hybrid DFT (HSE06) run on K2GeAs2 (space group Ibam) finished: heat of formation = -0.45 eV per atom
hybrid DFT (HSE06) run on Sc3GaO6 (space group R-3) finished: computed smallest direct band-gap energy Eg,dir = 6.38 eV, density ρ = 4.40 g/cc, energy above the convex hull of competing phases = 13 meV per atom
DFT (r2SCAN) run on Ti2WIn (1 1 0) surface (space group Fm-3m) finished: electron work function = 4.58 eV
r²SCAN+rVV10 run on Ba2Ag2Se3 (space group C2/m) finished: G = 14 GPa, Young modulus = 38 GPa
r²SCAN+rVV10 run on Y4InTe3 (0 1 0) surface (space group Cmmm) finished: surface energy per unit area = 0.72 J m-2
DFT (r2SCAN) run on rhombohedral K2Sn2O3 finished: heat of formation = -1.58 eV per atom
a learned potential, harmonic, on a structure that the potential relaxed and DFT didn't run on ScMo (space group P4/nmm) finished: lowest zone-center optical phonon frequency (MLIP, imaginary shown as negative) = 128 cm-1, ω_max(Γ) (MLIP, no LO-TO splitting) = 271 cm-1, lowest phonon frequency at cell-doubling wavevectors from a machine-learning potential (negative if imaginary) = 57 cm-1, imaginary soft-mode frequency from an ML potential (most negative value, 0 if none) = 0 cm-1, highest phonon frequency from a machine-learned interatomic potential = 271 cm-1, first moment of the normalised phonon DOS from a machine-learned potential = 192 cm-1
r²SCAN+rVV10 run on La3ZnO (space group Pm-3m) finished: heat of formation = -1.37 eV per atom